Formula, Symmetry, System, Theory, Result
MgTiIrCu, F-43m, -, r2SCAN meta-GGA, position of the reflectivity dip 440 nm; dip reflectivity R_dip 42 %
monoclinic InTeSe, "P2_1/c, No. 14", -, r²SCAN+rVV10, C11 24.6 GPa; C12 18.3 GPa; C13 8.3 GPa; C22 47.9 GPa; C23 6.2 GPa; C33 55.0 GPa
orthorhombic La6AuIn3, "Pnnm, No. 58", -, r2SCAN meta-GGA, plasma frequency 1.44 eV; Fermi-surface rms average of vF 2.02 ×10⁵ m/s; λ × ρ0 52.9 ×10⁻¹⁶ Ω m²; minimum plasma energy ħω_p 1.38 eV; maximum plasma frequency 1.49 eV; product of resistivity and electron mean free path along the most favourable axis 49.0 ×10⁻¹⁶ Ω m²
tetragonal Mg2Au2In, "P4/mbm, No. 127", -, r2SCAN meta-GGA, minimum Mg–Au interatomic distance 2.77 Å; minimum Au–In interatomic distance 2.90 Å
monoclinic Ni6RhGa, "C2/m, No. 12", -, r²SCAN with spin–orbit coupling, magnetocrystalline anisotropy coefficient 0.49 MJ/m³; magnetocrystalline anisotropy (MCA) 0.039 meV per magnetic atom; anisotropy field 2.3 T; hardness parameter κ 1.47; BH_max limit 57 kJ/m³; spin-only saturation magnetization μ₀M_s 0.53 T
orthorhombic Ba3HfF10, "Cmcm, No. 63", -, HSE06 hybrid DFT, computed smallest direct gap 8.95 eV; computed energy gap including spin-orbit interaction 8.94 eV; computed minimum direct band gap with spin-orbit coupling 8.94 eV
monoclinic Cs5Ce2Cl12, "C2/m, No. 12", -, r²SCAN+U, plasma frequency 0.04 eV; Fermi-surface rms average of vF 0.05 ×10⁵ m/s; minimum plasma energy ħω_p 0.02 eV; maximum plasma frequency 0.06 eV; product of resistivity and electron mean free path along the most favourable axis 684 ×10⁻¹⁶ Ω m²; degree of transport spin polarisation 100 %
CsUTiTe5, Pmma, -, r²SCAN+rVV10, principal EFG component Vzz at the Cs site 1.62 ×10²¹ V/m²; electric field gradient asymmetry η at the cesium nucleus 0.61; absolute value of the nuclear quadrupole coupling constant of cesium 0.134 MHz; highest nuclear quadrupole resonance frequency of cesium 0.028 MHz; principal EFG component Vzz at the Ti site -2.89 ×10²¹ V/m²; electric field gradient asymmetry η at the titanium nucleus 0.04
triclinic CaBiVO5, "P-1, No. 2", -, r2SCAN meta-GGA, C44 30.1 GPa; C55 43.3 GPa; C66 24.3 GPa; C14 -0.7 GPa; C15 5.0 GPa; C16 -9.5 GPa
rhombohedral In3TeSe3, "R-3, No. 148", -, r²SCAN+rVV10, position of the reflectivity dip 660 nm; dip reflectivity R_dip 28 %
triclinic HgZn2NpO6, "P-1, No. 2", -, r2SCAN meta-GGA, n-type DOS effective mass 4.8 m_0; NC (300 K) 2.6e+20 cm^-3; energy distance to the next-lowest conduction band with the same spin orientation 0.08 eV; hole density-of-states effective mass 38 m_0; valence-band effective DOS at 300 K 5.8e+21 cm^-3; spacing between the uppermost valence band and the next one of like spin 0.44 eV
Sm3InS6, Pnnm, -, r2SCAN meta-GGA, energy spacing of the two uppermost valence bands 0.00 eV
monoclinic NiCu5, "Cm, No. 8", -, r2SCAN meta-GGA, absorptive part of the interband relative permittivity at 0.5 eV 42; absorptive part of the interband relative permittivity at 0.75 eV 36; absorptive part of the interband relative permittivity at 1 eV 33; absorptive part of the interband relative permittivity at 1.25 eV 27; absorptive part of the interband relative permittivity at 1.5 eV 22; absorptive part of the interband relative permittivity at 2 eV 15
Ca2Co2As2N, C2/m, -, r2SCAN meta-GGA, C44 48.3 GPa; C55 38.7 GPa; C66 40.5 GPa; C15 -8.0 GPa; C25 13.2 GPa; C35 -18.7 GPa
triclinic C26H20N6O12, "P-1, No. 2", -, r²SCAN+rVV10, Bader partial charge averaged over C sites 0.26 e; Bader partial charge averaged over H sites 0.17 e; Bader partial charge averaged over O sites -0.74 e; Bader partial charge averaged over N sites -0.22 e
HfZrMoPt, P4mm, -, r2SCAN meta-GGA, "unscreened free-electron (Drude) plasma energy 4.72 eV; minimum principal-axis bare plasma energy ħω_p,min 4.21 eV; ħω of the lowest plasmon 13.51 eV; opaque-surface solar absorptance α_sol 40 %; visible light transmittance of a 10 nm film 18 %; hyperbolic bandwidth 0.00 eV"
Li4ScCrO6, C2, -, r²SCAN+U, on-site magnetic moment m_Cr 0.93 Bohr magnetons
monoclinic SmSnF7, "P2_1/c, No. 14", -, r2SCAN meta-GGA, Pugh's ratio B/G 1.48; longitudinal wave velocity 4.38 km s⁻¹; transverse speed of sound 2.61 km s⁻¹; Debye sound velocity vD 2.89 km s⁻¹; ΘD 347 K; lower limit of lattice thermal conductivity 0.87 W/m-K
orthorhombic NbMnCoIr, "Pmmm, No. 47", -, r2SCAN meta-GGA, position of the reflectivity dip 680 nm; dip reflectivity R_dip 52 %
orthorhombic ScNiGe3, "Cmmm, No. 65", -, r2SCAN meta-GGA, computed band gap 0.00 eV
LaIrCuGa2, P4/nmm, 193Ir Mössbauer spectrum, r2SCAN meta-GGA, isomer shift (IS) at the Ir site relative to Ir metal -0.07 mm/s
triclinic C20H32CdN4O6S2, "P-1, No. 2", -, r²SCAN+rVV10, formation energy from the elements -0.30 eV per atom
orthorhombic Ba3ZnP3, "Cmce, No. 64", -, r²SCAN+rVV10, minimum Zn–P interatomic distance 2.45 Å; minimum Ba–Zn interatomic distance 3.18 Å; minimum Ba–P interatomic distance 3.20 Å
CaIrO4, Pc, -, r²SCAN shifted to the HSE06 gap, computed blueshift of the absorption onset from the bandgap 0.07 eV; optical absorption edge at 10 μm⁻¹ (direct transitions only) 1.14 eV; ideal solar cell efficiency for a 0.5 μm thick absorber with direct absorption only 29.7 %
rhombohedral Li3Fe2(PO4)3 (lithium iron(III) phosphate), "R-3, No. 148", -, r²SCAN+U, magnetic moment per atom 0.00 μ_B/atom
Na4WO5, P-1, -, r²SCAN shifted to the HSE06 gap, optical absorption edge at 1 μm⁻¹ (direct transitions only) 5.12 eV; computed blueshift of the absorption onset from the bandgap 0.08 eV; optical absorption edge at 10 μm⁻¹ (direct transitions only) 5.36 eV; direct absorption coefficient at 589 nm 0.00 per μm; ideal solar cell efficiency for a 0.5 μm thick absorber with direct absorption only 0.0 %
Ti2VMo, Fm-3m, -, r2SCAN meta-GGA, minimum Ti–Mo interatomic distance 2.74 Å; minimum Ti–V interatomic distance 2.74 Å
monoclinic Li2USeS2, "C2/m, No. 12", -, r2SCAN meta-GGA, degree of transport spin polarisation 100 %
cubic K4CuPu3O12, "Im-3m, No. 229", -, r2SCAN meta-GGA, on-site magnetic moment m_Cu 0.12 Bohr magnetons
trigonal Cs3AcNp2O9, "P-3m1, No. 164", -, HSE06 hybrid DFT, computed band gap 3.46 eV
infinite-layer NdNiO2, -, -, r²SCAN+U, total mag. moment w/o 4f contribution 0.00 μB per formula unit
trigonal CrMnGaC, "P-3m1, No. 164", -, r2SCAN meta-GGA, plasma frequency 2.19 eV; Fermi-surface rms average of vF 2.36 ×10⁵ m/s; λ × ρ0 26.0 ×10⁻¹⁶ Ω m²; minimum plasma energy ħω_p 1.41 eV; maximum plasma frequency 2.49 eV; product of resistivity and electron mean free path along the most favourable axis 20.8 ×10⁻¹⁶ Ω m²